Computed values

compound	symmetry	theory	σ_abs/V for a small spherical nanoparticle in water at λ = 400–700 nm [μm²/μm³]	σ_abs/V for a small spherical nanoparticle in water at λ = 700–1350 nm [μm²/μm³]
D023 Pd3Tl	-	DFT-r2SCAN	19	3.2
tetragonal Al1 Au1 Pd5	P4/mmm	DFT-r2SCAN	20	5.2
monoclinic Cu4 Pd2 Sr3	C2/m	DFT-r2SCAN	21	10
tetragonal Au2 Ga2 La1	P4/nmm	DFT-r2SCAN	23	5.6
tetragonal Ni1 Ru1 Ta1 Zn1	I-4m2	DFT-r2SCAN	10	4.3
tetragonal Ir2 Si2 Th1	P4/nmm	DFT-r2SCAN	12	6.3
ScNi6Ge6	P6/mmm	DFT-r2SCAN	14	5.6
tetragonal Nb2 Rh1 Ti2	I4/mmm	DFT-r2SCAN	13	2.9
tetragonal La2 Pt3 Ru1 Si4	P-4m2	DFT-r2SCAN	16	6.2
monoclinic Pd8 Si2 Te1	C2/m	DFT-r2SCAN	19	5.8
ScNbMo14	Cmmm	DFT-r2SCAN	9.8	3.5
rhombohedral Al2 Ca2 Ga2 Sr1	R-3m	DFT-r2SCAN	16	3.4
cubic Ce3 In1	Pm-3m	DFT-r2SCAN	17	3.8
Zr3Al	Pm-3m	DFT-r2SCAN	13	4.2
monoclinic Ag1 Al2 Ga3	C2/m	DFT-r2SCAN	4.1	1.0
rhombohedral B6 Ni12 Y1	R-3m	DFT-r2SCAN	21	5.2
monoclinic Hg3 La4 Ni2	P2/m	DFT-r2SCAN	21	5.6
rhombohedral Hg1 O2 Pt1	R-3m	DFT-r2SCAN	20	8.1
CaNi2Si	Cmcm	DFT-r2SCAN	24	5.9
orthorhombic B2 Li2 Rh3	Pbam	DFT-r2SCAN	18	6.7
Hf3Cu4Si6	I4/mmm	DFT-r2SCAN	13	4.5
tetragonal Nb4 Sb2 Si1	I4/mcm	DFT-r2SCAN	12	4.3
V3Ru4Ge	Pmmm	DFT-r2SCAN	7.4	3.2
rhombohedral Ag5 Mg12 Sr2	R-3m	DFT-r2SCAN	19	2.7
Pd5Zn3	Cmmm	DFT-r2SCAN	19	5.0
cubic Cu1 La1 Sn1	F-43m	DFT-r2SCAN	13	4.3
CsCl-type TaMo	-	DFT-r2SCAN	13	4.2
monoclinic Ag4 Au3 Ga2	C2/m	DFT-r2SCAN	20	2.2
Sr2InBi4	P-4m2	r²SCAN+rVV10	17	8.7
tetragonal Cu4 Ni1 Zn15	P4/mmm	DFT-r2SCAN	12	2.9
TiNbSi2Sb2	P4mm	DFT-r2SCAN	7.0	3.7
tetragonal Ca1 Pd2 Si2	I4/mmm	DFT-r2SCAN	32	5.4